Q: What does r2SCAN give for MnRh$_5$Zn$_6$ intermetallic (Immm)?
A: The magnetic moment is 0.00 Bohr magnetons per atom.

Q: What does r2SCAN give for MgV2Ga4 (I4/mmm)?
A: The magnetic moment is 0.00 Bohr magnetons per atom.

Task: estimate the r2SCAN+U result for the nickel chromium fluoride NiCrF$_6$ (R$\bar{3}$).
Answer: magnetic moment 0.00 Bohr magnetons per atom

Q: What does r2SCAN give for TiVPd$_{14}$ intermetallic (P4/mmm)?
A: The magnetic moment is 0.07 Bohr magnetons per atom.

Task: estimate the r2SCAN+U+rVV10 result for the potassium lithium titanium chloride KLi$_2$TiCl$_6$ (P$\bar{1}$).
Answer: magnetic moment 0.10 Bohr magnetons per atom

Q: What does r2SCAN+rVV10 give for AgGdBaTe$_2$Se (Cmcm)?
A: The magnetic moment is 0.00 Bohr magnetons per atom.

Q: What does r2SCAN give for ScMnPt$_2$ intermetallic (P4/mmm)?
A: The magnetic moment is 0.00 Bohr magnetons per atom.

Q: What does r2SCAN give for the manganese iron phosphide MnFe$_6$P$_4$ (P$\bar{6}$m2)?
A: The magnetic moment is 1.19 Bohr magnetons per atom.

Q: What does r2SCAN give for FePd$_4$Cu$_4$ intermetallic (I4/mmm)?
A: The magnetic moment is 0.47 Bohr magnetons per atom.

Task: estimate the r2SCAN result for Ce$_4$LiOS$_6$ (P6$_3$mc).
Answer: magnetic moment 0.25 Bohr magnetons per atom

Q: What does r2SCAN+rVV10 give for CsAcVS4 (P21/m)?
A: The magnetic moment is 0.00 Bohr magnetons per atom.

Task: estimate the r2SCAN result for HfTi6Sn4 (R-3m).
Answer: magnetic moment 0.00 Bohr magnetons per atom

Task: estimate the r2SCAN result for V$_6$CoAu intermetallic (Pm$\bar{3}$).
Answer: magnetic moment 0.06 Bohr magnetons per atom

Task: estimate the r2SCAN+rVV10 result for NaBaNpBr6 (P-31c).
Answer: magnetic moment 0.44 Bohr magnetons per atom

Q: What does r2SCAN give for VIr5Ga4 (P4/mmm)?
A: The magnetic moment is 0.00 Bohr magnetons per atom.

Q: What does r2SCAN+rVV10 give for C30H16CuN6O2 (P-1)?
A: The magnetic moment is 0.02 Bohr magnetons per atom.

Q: What does r2SCAN+U give for Cs5Np2F12 (P-1)?
A: The magnetic moment is 0.37 Bohr magnetons per atom.

Q: What does r2SCAN give for ZrTi5Ir6 (Immm)?
A: The magnetic moment is 0.00 Bohr magnetons per atom.

Task: estimate the r2SCAN result for the potassium palladium fluoride KPdF$_4$ (Cmcm).
Answer: magnetic moment 0.00 Bohr magnetons per atom

Q: What does r2SCAN+U+rVV10 give for the potassium iron chloride K$_6$FeCl$_8$ (Immm)?
A: The magnetic moment is 0.27 Bohr magnetons per atom.

Q: What does r2SCAN give for Pd$_6$PtZn intermetallic (P4/mmm)?
A: The magnetic moment is 0.17 Bohr magnetons per atom.

Task: estimate the r2SCAN result for the chromium iron boride Cr$_2$FeB$_2$ (Immm).
Answer: magnetic moment 0.00 Bohr magnetons per atom

Q: What does r2SCAN+rVV10 give for the thallium calcium protactinium sulfide Tl$_2$CaPaS$_4$ (P2/m)?
A: The magnetic moment is 0.00 Bohr magnetons per atom.

Task: estimate the r2SCAN result for Ti$_2$CrNi intermetallic (Fm$\bar{3}$m).
Answer: magnetic moment 0.04 Bohr magnetons per atom

Task: estimate the r2SCAN+rVV10 result for CsEuCl3 (Pm-3m).
Answer: magnetic moment 1.40 Bohr magnetons per atom

Q: What does r2SCAN give for Ba2LaPdO6 (Fm-3m)?
A: The magnetic moment is 0.10 Bohr magnetons per atom.

Q: What does r2SCAN give for the manganese indium chromium selenide MnInCrSe$_3$ (Cmcm)?
A: The magnetic moment is 0.24 Bohr magnetons per atom.

Task: estimate the r2SCAN+U result for Ni3Nb(PO4)4 (Pm).
Answer: magnetic moment 0.21 Bohr magnetons per atom

Task: estimate the r2SCAN result for VPd$_6$Ag$_5$ intermetallic (Cmmm).
Answer: magnetic moment 0.00 Bohr magnetons per atom

Task: estimate the r2SCAN result for LaEuPd2As2 (P-3m1).
Answer: magnetic moment 0.00 Bohr magnetons per atom

Q: What does r2SCAN+U+rVV10 give for CsBiVI6 (P312)?
A: The magnetic moment is 0.33 Bohr magnetons per atom.

Task: estimate the r2SCAN result for Ta8VC4S8 (R-3m).
Answer: magnetic moment 0.00 Bohr magnetons per atom